DFT results

compound  space group  case  method  remark  saddle-point energy relative to the unreconstructed defect, along c [eV]
Zr4Al3  P6/mmm  interstitial Zr  DFT-r2SCAN  this method missed its lab check on diffusion in compounds; its lowest form is Zr on Al's site plus Al interstitial; a lower path may exist  0.62